Simulation summary

When dichlorobis(cyclopentadienyl)hafnium adsorbed on a full inhibitor layer of acetic acid (bound by AcOH → C2H3O2* + ½ H2; 6.7 per nm²) on bare (111) face of copper (1.48 nm² surface unit cell) is calculated with rev-vdW-DF2//r2SCAN+rVV10 (remark: not checked against measurements), the molecular ΔE_ads (negative for binding) is -0.37 eV. When the reaction Hf(NMe2)4 → Hf(NMe2)3* + NMe2* (Hf(NMe2)4 = tetrakis(dimethylamido)hafnium) at a full inhibitor layer of isopropanol (bound by iPrOH → C3H7O* + ½ H2; 3.8 per nm²), less one molecule per cell, on bare (0001) face of ruthenium (1.57 nm² surface unit cell) is calculated with optB88-vdW//r2SCAN+rVV10 (remark: not checked against measurements; the inhibitors move aside, over an unknown barrier), the reaction energy before product desorption, relative to the separated reactants is 0.26 eV. We ran HSE06 on an O vacancy near the interface of Al2O3 on Al0.25Ga0.75N(0001) (3.0 Å into the amorphous Al2O3 from interface 1, the Ga face, (0001), of Al0.25Ga0.75N against Al2O3, at a site bonded to 4 Al, Fermi level at the VBM of Al0.25Ga0.75N, against O2 molecules) (remark: one site in one model; a lower structure may be missing; not checked against measurements) and found that its defect formation energy E_f for q = +2 is 0.05 eV. We ran r2SCAN with a full core hole on an O atom (neighbours Ga at 1.98 Å (which has 5 O), In at 2.08 Å (4 O), In at 2.16 Å (6 O), In at 2.32 Å (7 O); 4.0 Å from the defect) at an O vacancy (charge +2; the missing O was bonded to 1 In, 2 Ga and 1 Zn; nearest metals Ga at 2.2 Å, Ga at 2.2 Å, In at 2.3 Å, Zn at 2.7 Å and In at 3.3 Å) in glassy InGaZnO4 (remark: such values missed their lab check; a learned potential made the glass) and found that its O K-edge absorption onset shift relative to the same atom without the defect is 0.14 eV and its centre-of-gravity shift of the O K-edge absorption spectrum with respect to the same atom in the defect-free cell is 0.10 eV. When the sublimation 2 Al(tmeda)H3(s) → Al2C12H38N4(g) (crystallizing as chains in P21/c, with Z = 4 for the primitive cell) is calculated with rev-vdW-DF2 (remark: this method missed its lab check on differences between like compounds), the zero-point energy contribution to the sublimation enthalpy is -7.2 kJ/mol. When an ordered monolayer of the silanetriol C12H28O3Si (O-H* + R-Si(OH)3 → O-Si(OH)2R* + H2O, R = dodecyl) on 4H-SiC(0001), with one OH on each top Si atom (Γ = 4.07 molecules nm⁻², 1/cell) is calculated with r2SCAN+rVV10 on rev-vdW-DF2 geometries (remark: not checked against measurements; on the hexagonally stacked one of this polytype's two terraces; the silanes aren't cross-linked), the reaction energy per molecule relative to the uncoated surface and gas-phase molecules (negative = favorable) is -1.41 eV. When the reaction CH3CH(CH)OH* → CH3C(CH)OH* + H* on Rh(111) is calculated with harmonic transition-state theory on rev-vdW-DF2 (remark: this method missed its lab check on barriers), the base-10 logarithm of the forward reaction rate constant in s⁻¹ at 200 °C is 9.9, the base-10 logarithm of the forward reaction rate constant in s⁻¹ at 300 °C is 10.5, the base-10 logarithm of the forward reaction rate constant in s⁻¹ at 400 °C is 11.0 and the base-10 logarithm of the per-site reverse rate constant in s⁻¹ at 300 °C and unit coverages is 6.6. When a He interstitial defect (He_i) in titanium disilicide (space group Fddd) (most stable site, He next to 1 Ti and 2 Si, host Si displaced off the lattice sites, He taken from He gas) is calculated with r²SCAN (remark: not checked against measurements), the solution energy E_sol excluding zero-point energy is 3.94 eV and the E_sol (with ZPE) is 4.06 eV. We ran r2SCAN+rVV10 on a rearranged NH2- and NH-terminated amorphous Si3N4 surface at an adsorbed HF coverage of 3.4 nm⁻² (surface unit cell of 1.16 nm²) (remark: a rebuilt layer, which a real surface needn't reach; one patch of a glass that a learned potential made) and found that its ⟨q_Bader⟩, added H, CN_N = 1 is 0.40 e and its mean H-N bond length for added hydrogen bonded to 1 N is 1.013 angstrom. When regular Si-O bonding site near the all-amorphous interface of La2O3 on SiO2 (2.7 Å into the amorphous SiO2 from interface 1, total charge 0, reaction: Si-O + a free H atom → Si• + H-O) is calculated with RPBE (remark: one path at one site in one model; an end point may not be fully relaxed; may include a change elsewhere in the stack; more than one step, with one saddle converged; no saddle lies above both ends; not checked against measurements), the energy of the transition state relative to the neutral site alone and a free H atom is 0.44 eV. We ran HSE06 on F at an interstitial site in amorphous In-Ga-Zn oxide (In:Ga:Zn = 1:1:4 at. ratio) (site where it relaxes to a fluoride ion in charge state -1, d(F–Zn) = 2.06, 2.48 Å, d(F–In) = 2.16 Å, E_F = E_CBM, μ_F = ½E(F2)) (remark: a learned potential made the glass; not checked against measurements; one site in one model) and found that its E^f (q = -1) is -3.41 eV. We ran r²SCAN on La5Pb3P (space group P6_3/mcm) and found that its length of lattice vector a is 9.648 angstrom and its unit-cell edge length c is 7.358 angstrom. When monoclinic (P21/c) ZrO2 with Sn on 25% of the cation sites (stress-free, one quasi-random Zr24Sn8O64 cell) is calculated with LDA (remark: not checked against measurements), the shortest axis of the pseudocubic unit cell is 5.096 angstrom, the intermediate pseudocubic lattice parameter is 5.127 angstrom and the longest pseudocubic axis is 5.300 angstrom. When the rock-salt phase of MgO ((001) film coherently strained to NbN, space group I4/mmm) is calculated with LDA (remark: not checked against measurements), the calculated band gap is 4.30 eV. When the gas-phase reaction SiH3(NHtBu) → SiH2 + tBuNH2 is calculated with transition-state theory on CCSD(T)//PBE0-D3(BJ) (remark: not checked against measurements), the log10(k∞/s⁻¹) at 200 °C is -18.7, the log10(k∞/s⁻¹) at 300 °C is -13.1 and the log10(k∞/s⁻¹) at 400 °C is -9.2. We ran r2SCAN+rVV10 on the band of the antisymmetric Si-O stretch of O bonded to two Si (one mode per cell) at the reacting site after the step O-H* + SiPh(OMe)3 → O-SiPh(OMe)2* + MeOH on Q³ α-cristobalite SiO2(101) surface (4.9 SiOH nm⁻²) (1.6 nm² supercell) (remark: such values missed their lab check in r2SCAN+rVV10; the product may have lower forms) and found that its harmonic vibrational wavenumber ν̃ is 1162 cm⁻¹ and its harmonic wavenumber with deuterium substituted for hydrogen is 1163 cm⁻¹. When a C atom (bonded to 2 H and C; one of 2 alike) of gaseous ethylene (C2H4) (molecule in isolation) is calculated with r2SCAN on r2SCAN+rVV10 geometries, the C Bader charge (ground state) is 0.07 e and the Bader charge of C with the core hole (hole charge included) is -1.19 e. We ran HISS on a Si dangling bond (backed by two Ge and one Si) with added S near the interface of HfO2/SiO2 on Si0.75Ge0.25(001) strained to Si (0.6 Å into the Si0.75Ge0.25 from interface 4, the lower (001) face of Si0.75Ge0.25 against SiO2) (remark: one site in one model; the site was built around H, so may be tight; a lower structure may be missing; the passivant also bonds to other atoms; not checked against measurements) and found that its passivation reaction energy (negative if exothermic) exchanging atoms with orthorhombic S8 (Fermi level at mid-gap of Si0.75Ge0.25) is -0.96 eV and its passivation reaction energy (negative if exothermic) from H2S, releasing H2 (Fermi level at mid-gap of Si0.75Ge0.25) is -0.46 eV. We ran rev-vdW-DF2 on the reaction Ti(N(CH3)2)2Cl2* → Ti(N(CH3)2)Cl2* + N(CH3)2* on N/Ti-terminated TiN(100) and found that its Ti–N distance in the transition state, breaking bond is 3.59 angstrom, its TS imaginary mode frequency with a frozen slab (absolute value) is 94 cm⁻¹, its net Bader charge of the adsorbate at the transition state is -0.85 e and its ZPE difference between transition state and initial state is -0.06 eV. We ran one-shot HSE06 on r2SCAN+rVV10 orbitals and geometries on a slab model of the monoclinic ZrO2 (100) surface (P21/c, free-standing, 6 cation layers) (with 1 adsorbed HCl per face in a 28 Å² surface unit cell) (remark: not checked against measurements; sensitive to the arrangement of H) and found that its ionisation energy change ΔIE from the bare film (bulk band-edge reference, two-face average) is 0.91 eV. When the splitting of the silicon model compound Si(SiH3)3-SiH3 at the Si-Si bond by the F⁻ anion in water (1 M etchant, +3 explicit H2O, direct reaction, no adduct formed) is calculated with r2SCAN-D4/SMD//B3LYP-D4 (remark: this method missed its lab check), the Gibbs free energy of the reactant complex relative to the separated reactants at 25 °C is 36.2 kJ/mol, the G(TS1) − G(separated reactants) for Si-F formation and Si-Si cleavage at 25 °C is 133.1 kJ/mol, the free energy at 25 °C of the bond-cleaved intermediate with a new group on the centre, relative to the isolated reactants is 127.6 kJ/mol, the ΔG‡ of TS2 (Si–O bond making with H transfer, 25 °C) measured from the separated reactants is 124.7 kJ/mol and the Gibbs free energy of the product complex relative to the separated reactants at 25 °C is 20.5 kJ/mol. We ran LDA on polar o-ZrO2 with 6.25% of the cations replaced by Ge ((111) film, +1% biaxial strain, one Zr30Ge2O64 SQS) (remark: not checked against measurements) and found that its mean static relative permittivity at constant strain is 26.7, its ε_⊥ (static, normal to the film plane, fixed strain) is 27.4, its ε_∞ (mean) is 5.44, its static dielectric tensor component ε_11 at fixed strain, with 1 along the long axis a is 20.8, its ε_22(0), electronic plus ionic, at fixed strain is 28.9 and its polar-axis (c) static dielectric constant, strain-clamped is 30.4. We ran RPBE//rev-vdW-DF2 on the H-transfer step from adsorbed CHCHCCHCHC to the Ni(111) surface, CHCHCCHCHC* → CCHCHCCHC* + H* (remark: not checked against measurements) and found that its ΔE_rxn (species adsorbed separately) is -0.08 eV. When F at an interstitial site in amorphous In-Ga-Zn oxide (In:Ga:Zn = 3:2:1 at. ratio) (at a site where it rests at charge -1 as a fluoride ion, with F bonded to In at 2.11 Å, Zn at 2.23 Å, In at 2.28 Å, Zn at 2.37 Å, Fermi level at the conduction band minimum, against ½F2) is calculated with r²SCAN (remark: a learned potential made the glass; not checked against measurements; one site in one model), the E^f (q = -1) is -2.53 eV.